Calculated properties

Compound; Symmetry; Case; Method; Remark; Result
PtTe₅; Cmmm, orthorhombic; antimony substitutional on platinum, 1-in-6 replacement; r2SCAN; doubtful; substitution energy E_sub 1.1 eV
KH2CoPO5; Pmn21; neutral H vacancy, 40-atom cell; r2SCAN; -; "mean radial shift ⟨Δr⟩ of the defect's first neighbours (negative if inward) 0.146 Å; max. displacement of host atoms 0.249 Å"
Ti2V2C3; C2/m; -; PBEsol; -; "lattice parameter a 9.976 Å; lattice parameter b 3.000 Å; c-axis length 5.081 Å; density ρ 5.254 g/cc; mean NN distance 2.024 Å; β (conventional cell) 103.7 °"
Ag₂GeSbS₄; Pmn2₁, orthorhombic; arsenic substitutional on sulfur (site 2 of 3), 1-in-16 replacement; HSE06; doubtful: the cells may differ in a second way, such as a distortion that only some of them made, so their differences needn't come from the stated change; substitution energy E_sub 0.2 eV